Computed values

## β-Si3N4(0001) with 6.0 OH/nm² and 6.0 NH/nm², reaction O-H* + Ru(C6H6)(chd) → O-Ru(chd)(C6H6·H)* (Ru(C6H6)(chd) = (benzene)(1,3-cyclohexadiene)ruthenium), 1.50 nm² of surface per supercell
r2SCAN+rVV10 results
remark: the slab has a lower form
d_TS(H–C) of the bond formed in the reaction: 1.14 angstrom
d_TS(Ru–O) of the bond formed in the reaction: 3.47 angstrom
O–H separation at the saddle point for the bond that breaks: 1.86 angstrom
lower bound for the imaginary normal-mode frequency of the first-order saddle point: 110 cm^-1

## clean Pt(111) surface, reaction C4H10O3P* + H2O → BuPO3H2 + OH* at a full inhibitor layer of butylphosphonic acid (bound by BuPO3H2 → PC4H10O3* + ½ H2; 4.8 per nm²), 1.67 nm² of surface per supercell
r2SCAN+rVV10 results
d_TS(H–C) of the bond formed in the reaction: 1.35 angstrom
O–H separation at the saddle point for the bond that breaks: 1.50 angstrom
C–Pt separation at the saddle point for the bond that breaks: 2.26 angstrom
lower bound for the imaginary normal-mode frequency of the first-order saddle point: 998 cm^-1
ZPE contribution to the energy of the transition state measured from the separated reactants: -0.06 eV